[PET-OMat-S (machine-learned potential)] AlLiSe2 (space group R-3m): shear modulus (Hill average) = 28.79 GPa, Young's modulus (Hill average) = 71.92 GPa, elastic constant C11 = 118.6 GPa, elastic constant C12 = 34.27 GPa, elastic constant C13 = 18.20 GPa, elastic constant C33 = 70.42 GPa
[MACE-MPA-0 (machine-learned potential)] MgP2O6 (space group P4_2/mnm): formation energy = -2.07 eV per atom
[r2SCAN meta-GGA] Sn2PbSi (space group P21/m): formation energy = 0.18 eV per atom
[LAK] AgHf2 (space group I4/mmm): density of states within about 0.2 eV of the Fermi level = 0.324 states/eV per atom, mean Fermi velocity = 5.480 10⁵ m/s
[vdW-DF-cx] NiPtCo (space group Imm2), +0.75% uniaxial strain along [100]: net magnetic moment = 0.94 μB per atom
[r2SCAN+rVV10] Li2TiWO6 (space group P4/m): formation energy = -2.60 eV per atom
[GGA-PBE] Hf2Ca2SiCl5 (space group Immm) (remark: doubtful): density of states within about 0.2 eV of the Fermi level = 0.222 states/eV per atom
[r2SCAN meta-GGA] Pb2F2ClBr (space group P4mm) (remark: doubtful: it includes the strain energy of another functional's geometry): formation energy = -1.97 eV per atom
[PBE+U] K5Fe3O6 (space group I-42d): formation energy = -1.61 eV per atom
[WC] hcp La (space group P6_3/mmc): density of states within about 0.2 eV of the Fermi level = 1.859 states/eV per atom, mean Fermi velocity = 3.351 10⁵ m/s
[GGA-PBEsol] Zn3Ge2 (space group P4/mbm), at 8 GPa: density of states within about 0.2 eV of the Fermi level = 0.358 states/eV per atom
[HSE06@PBE] ordered KTa0.5Nb0.5O3 (space group P4/mmm): computed band gap = 3.47 eV [experiment: KTa0.5Nb0.5O3 (alloy): band gap 3.6 eV]